ZnTiNiO4 (space group Imma, no. 74) by hybrid DFT (HSE06) => magnetic moment per atom 0.29 Bohr magnetons per atom
PbSi4CGe4 (space group R3m, no. 160) by DFT-PBE => N(E) within ~0.2 eV of EF 0.235 states/eV per atom
Sc4InB2N7 (space group Cm, no. 8), (001) in-plane biaxial strain of -1% by DFT-PBE => cell parameter a 13.32 Å, b-axis lattice constant 2.987 Å, lattice constant c 8.435 Å, crystallographic density Dx 4.198 g/cc, average nearest-neighbor distance 1.865 Å, distance from boron to the closest atom in its first coordination shell 1.380 Å
Ca2TiSnO6 (space group P4/mmm, no. 123) by WC (remark: doubtful: it includes the strain energy of another functional's geometry) => ΔEf -2.66 eV/atom